Computed values

r2SCAN meta-GGA run on BaAu2GeS4 (space group #20) finished: avg. Bader charge (Ba) = 1.57 e, avg. Bader charge (Au) = 0.09 e, avg. Bader charge (Ge) = 1.38 e, avg. Bader charge (S) = -0.78 e
r2SCAN meta-GGA run on Mg2PdZnGa (space group P21/m) finished: avg. Bader charge (Mg) = 1.54 e, avg. Bader charge (Pd) = -1.97 e, avg. Bader charge (Zn) = -0.92 e, avg. Bader charge (Ga) = -0.20 e
r2SCAN meta-GGA run on Ti4CoPd3 (space group #123) finished: avg. Bader charge (Ti) = 1.28 e, avg. Bader charge (Co) = -1.35 e, avg. Bader charge (Pd) = -1.25 e
r2SCAN+U run on Cu2ZnIrO6 (space group P1) finished: avg. Bader charge (Cu) = 1.25 e, avg. Bader charge (Zn) = 1.38 e, avg. Bader charge (Ir) = 2.22 e, avg. Bader charge (O) = -1.02 e
r2SCAN meta-GGA run on ScZrPdZn (space group #99) finished: avg. Bader charge (Sc) = 1.52 e, avg. Bader charge (Zr) = 1.32 e, avg. Bader charge (Pd) = -1.65 e, avg. Bader charge (Zn) = -1.19 e
r2SCAN meta-GGA run on RbCaF3 (space group Pm-3m) finished: avg. Bader charge (Rb) = 0.90 e, avg. Bader charge (Ca) = 1.66 e, avg. Bader charge (F) = -0.85 e
r2SCAN meta-GGA run on La2Pd4AuP3 (space group P-4m2) finished: avg. Bader charge (La) = 1.68 e, avg. Bader charge (Pd) = -0.34 e, avg. Bader charge (Au) = -0.44 e, avg. Bader charge (P) = -0.52 e
r2SCAN+rVV10 run on ZrNbTe4 (space group #10) finished: avg. Bader charge (Zr) = 1.67 e, avg. Bader charge (Nb) = 1.28 e, avg. Bader charge (Te) = -0.74 e
r2SCAN meta-GGA run on Sr2Rh4AgSb3 (space group #115) finished: avg. Bader charge (Sr) = 1.42 e, avg. Bader charge (Rh) = -0.69 e, avg. Bader charge (Ag) = -0.14 e, avg. Bader charge (Sb) = 0.03 e
r2SCAN meta-GGA run on YbYAl6(BO3)8 (space group R32) finished: avg. Bader charge (Yb) = 2.25 e, avg. Bader charge (Y) = 2.32 e, avg. Bader charge (Al) = 2.61 e, avg. Bader charge (B) = 2.43 e, avg. Bader charge (O) = -1.65 e
r2SCAN meta-GGA run on Nb2Be17 (space group #166) finished: avg. Bader charge (Nb) = 0.71 e
r2SCAN meta-GGA run on Na3Ac2(BO3)3 (space group #38) finished: avg. Bader charge (Na) = 0.89 e, avg. Bader charge (Ac) = 2.35 e, avg. Bader charge (B) = 2.38 e, avg. Bader charge (O) = -1.61 e
r2SCAN+U run on CuCrF6 (space group P-1) finished: avg. Bader charge (Cu) = 1.52 e, avg. Bader charge (Cr) = 2.35 e, avg. Bader charge (F) = -0.65 e
r2SCAN meta-GGA run on ScMgSn (space group #194) finished: avg. Bader charge (Sc) = 1.24 e, avg. Bader charge (Mg) = 1.48 e, avg. Bader charge (Sn) = -2.72 e
r2SCAN+rVV10 run on C4H12Cu2F4N2O4 (space group #15) finished: avg. Bader charge (N) = -1.29 e, avg. Bader charge (H) = 0.48 e, avg. Bader charge (Cu) = 1.33 e, avg. Bader charge (C) = 0.55 e, avg. Bader charge (O) = -1.24 e, avg. Bader charge (F) = -0.76 e
r2SCAN+rVV10 run on C4H6O3 (space group P21/c) finished: avg. Bader charge (C) = 0.79 e, avg. Bader charge (H) = 0.07 e, avg. Bader charge (O) = -1.19 e